DFT results

At the r2SCAN meta-GGA level, Pu (space group Fddd) (remark: doubtful) shows a unit-cell parameter a of 3.614 Å and a lattice parameter c of 6.862 Å.